DFT results

Sn$_2$Ac$_2$O$_7$ (Fd$\bar{3}$m), temperature: 300, grain: 20; DFT (r2SCAN); phonon thermal conductivity κ$_{ph}$ in the direction where it is highest, from the Boltzmann equation with r2SCAN at 300 K: 6.82 W/(m K); κ$_L$ (avg., isotopically pure, 300 K, r2SCAN-BTE): 6.85 W/(m K); r2SCAN BTE 4ph share of heat-carrying phonon scattering at T = 300 K: 9.9 %; phonon MFP at 50% of cumulative κ$_L$ at 300 K from the Boltzmann transport equation with r2SCAN: 79.2 nm; κ$_{lat}$ along the a axis at 300 K from the phonon Boltzmann equation in r2SCAN: 6.82 W/(m K); phonon thermal conductivity along b at 300 K from r²SCAN Boltzmann transport calculations: 6.82 W/(m K)
SnGa$_3$LiP$_4$ (R3m); r2SCAN+rVV10; phonon thermal conductivity κ$_{ph}$ in the direction where it is highest, from the Boltzmann equation with r2SCAN at 300 K: 21.89 W/(m K)
CsAuP (Cmce), temperature: 300; r2SCAN+rVV10; phonon thermal conductivity κ$_{ph}$ in the direction where it is highest, from the Boltzmann equation with r2SCAN at 300 K: 2.53 W/(m K); κ$_L$ (avg., isotopically pure, 300 K, r2SCAN-BTE): 1.85 W/(m K); r2SCAN BTE 4ph share of heat-carrying phonon scattering at T = 300 K: 13.2 %; phonon MFP at 50% of cumulative κ$_L$ at 300 K from the Boltzmann transport equation with r2SCAN: 12.1 nm; κ$_{lat}$ along the a axis at 300 K from the phonon Boltzmann equation in r2SCAN: 2.10 W/(m K); phonon thermal conductivity along b at 300 K from r²SCAN Boltzmann transport calculations: 0.92 W/(m K)
Ga$_2$MgGeN$_4$ (Pmn2$_1$), temperature: 300; DFT (r2SCAN); phonon thermal conductivity κ$_{ph}$ in the direction where it is highest, from the Boltzmann equation with r2SCAN at 300 K: 96.45 W/(m K); κ$_L$ (avg., isotopically pure, 300 K, r2SCAN-BTE): 99.58 W/(m K); r2SCAN BTE 4ph share of heat-carrying phonon scattering at T = 300 K: 2.7 %; phonon MFP at 50% of cumulative κ$_L$ at 300 K from the Boltzmann transport equation with r2SCAN: 450.2 nm; κ$_{lat}$ along the a axis at 300 K from the phonon Boltzmann equation in r2SCAN: 91.84 W/(m K); phonon thermal conductivity along b at 300 K from r²SCAN Boltzmann transport calculations: 89.20 W/(m K)
SnHfO$_4$ (P2/c), temperature: 300; DFT (r2SCAN); phonon thermal conductivity κ$_{ph}$ in the direction where it is highest, from the Boltzmann equation with r2SCAN at 300 K: 18.14 W/(m K); κ$_L$ (avg., isotopically pure, 300 K, r2SCAN-BTE): 16.01 W/(m K); r2SCAN BTE 4ph share of heat-carrying phonon scattering at T = 300 K: 2.6 %; phonon MFP at 50% of cumulative κ$_L$ at 300 K from the Boltzmann transport equation with r2SCAN: 74.7 nm; κ$_{lat}$ along the a axis at 300 K from the phonon Boltzmann equation in r2SCAN: 16.76 W/(m K); phonon thermal conductivity along b at 300 K from r²SCAN Boltzmann transport calculations: 12.79 W/(m K)
SnZrO$_4$ (Pmn2$_1$), temperature: 300, grain: 20; DFT (r2SCAN); phonon thermal conductivity κ$_{ph}$ in the direction where it is highest, from the Boltzmann equation with r2SCAN at 300 K: 29.16 W/(m K); κ$_L$ (avg., isotopically pure, 300 K, r2SCAN-BTE): 23.45 W/(m K); r2SCAN BTE 4ph share of heat-carrying phonon scattering at T = 300 K: 4.0 %; phonon MFP at 50% of cumulative κ$_L$ at 300 K from the Boltzmann transport equation with r2SCAN: 56.0 nm; κ$_{lat}$ along the a axis at 300 K from the phonon Boltzmann equation in r2SCAN: 29.16 W/(m K); phonon thermal conductivity along b at 300 K from r²SCAN Boltzmann transport calculations: 18.88 W/(m K)
Sn$_2$ZrSe$_4$ (Pbam), temperature: 300; r2SCAN+rVV10; phonon thermal conductivity κ$_{ph}$ in the direction where it is highest, from the Boltzmann equation with r2SCAN at 300 K: 2.70 W/(m K); κ$_L$ (avg., isotopically pure, 300 K, r2SCAN-BTE): 1.21 W/(m K); r2SCAN BTE 4ph share of heat-carrying phonon scattering at T = 300 K: 12.9 %; phonon MFP at 50% of cumulative κ$_L$ at 300 K from the Boltzmann transport equation with r2SCAN: 7.0 nm
Ni$_2$Ag$_3$NaO$_6$ (R$\bar{3}$c), temperature: 300; DFT (r2SCAN); phonon thermal conductivity κ$_{ph}$ in the direction where it is highest, from the Boltzmann equation with r2SCAN at 300 K: 15.37 W/(m K); κ$_L$ (avg., isotopically pure, 300 K, r2SCAN-BTE): 15.01 W/(m K); r2SCAN BTE 4ph share of heat-carrying phonon scattering at T = 300 K: 19.2 %; phonon MFP at 50% of cumulative κ$_L$ at 300 K from the Boltzmann transport equation with r2SCAN: 30.0 nm; κ$_{lat}$ along the a axis at 300 K from the phonon Boltzmann equation in r2SCAN: 14.34 W/(m K); phonon thermal conductivity along b at 300 K from r²SCAN Boltzmann transport calculations: 14.34 W/(m K)